Calculated properties

formula & symmetry & system & functional & remark & result \\
\hline
NH$_{2}$/NH-terminated a-Si$_{3}$N$_{4}$ (4.3 NH$_{2}$ nm⁻², 4.3 NH nm⁻²) & - & surface N atom (bonded to H and 2 Si, and to Si of the adsorbate; 1.0 Å below the adsorbate-free surface's top heavy atom) beside intact adsorbed SiH2I2, coverage = 0.86/nm2 & r²SCAN on r²SCAN+rVV10 geometries & one small patch, and a learned potential made the glass; the surface is metastable, as it has a lower form; partly dissociated, with a bond stretched by over 18% & initial-state Bader charge of N (no core hole) -2.04 e; N Bader charge (core-hole state, incl. hole charge) -1.64 e \\
TiN(111), with a full layer of O in the places of the next N, and H on one O in three & - & N atom (in C2H8N, which has no bond to the surface; bonded to 2 H and 2 C; donating 2 H bonds to O) of reacted HNMe2 (turned into C2H8N (with H from the slab, with no bond to the surface)), coverage 1.08 per nm² & r²SCAN on r²SCAN+rVV10 geometries & an idealized termination; other products may be lower & initial-state Bader charge of N (no core hole) -1.25 e \\
wurtzite AlN & P63mc & Li on Al's site, charge -2 & r2SCAN & - & avg. Bader charge (3 N sites, 2.0 Å from defect center) -2.35 e; q$_{Bader}$(N) for one atom 2.1 Å from the defect center -2.36 e; avg. Bader charge (6 Al sites, 3.0 Å from defect center) 2.40 e; avg. Bader charge (6 Al sites, 3.1 Å from defect center) 2.40 e \\
hexagonal gallium nitride & - & vacancy–hydrogen complex (v$_\text{Ga}$–H$_\text{i}$), charge -2, atom: N with 1 H at 1.04 Å and 3 Ga at 1.94 to 1.95 Å, 1.0 Å from the defect & r2SCAN & - & ground-state partial charge on nitrogen from Bader analysis -1.55 e; change in N Bader charge relative to the perfect crystal 0.06 e \\
hydroxylated α-cristobalite SiO$_{2}$(101) (single silanols, 4.9 OH/nm²) & - & N atom (in C11H24N3Zr; bonded to 2 C and Zr; accepting an H bond from O; one of 2 alike) of reacted ZrCp(NMe2)3 (turned into C11H24N3Zr (with H from the slab, on O)), coverage = 0.61/nm2 & r²SCAN on r²SCAN+rVV10 geometries & other products may be lower & initial-state Bader charge of N (no core hole) -1.28 e; N Bader charge (core-hole state, incl. hole charge) -1.21 e; Bader electron gain ΔN of the adsorbate in response to core ionization (overestimates the transferred charge) 0.13; max–min spread in initial-state N 1s chemical shifts among like atoms 0.23 eV \\
Si(100)-(2×1) with the dangling bond of every dimer atom saturated by one H & - & N atom (in FN; bonded to F, and to 2 Si of the surface) of reacted NF3 (split into FN (on Si) and 2 × F (on Si)), coverage = 0.85/nm2 & r²SCAN on r²SCAN+rVV10 geometries & other products may be lower & initial-state Bader charge of N (no core hole) -1.23 e \\
bare Ru(0001) & - & N atom (in C2H5N; bonded to 2 C, and to 2 Ru of the surface) of the adsorbed product of the step NMe2* → MeN=CH2* + H* (earlier: NMe2 is adsorbed alone), coverage 0.99 per nm² & r²SCAN on r²SCAN+rVV10 geometries & the product may have lower forms & initial-state Bader charge of N (no core hole) -1.12 e; N Bader charge (core-hole state, incl. hole charge) -1.14 e; Bader electron gain ΔN of the adsorbate in response to core ionization (overestimates the transferred charge) 0.79 \\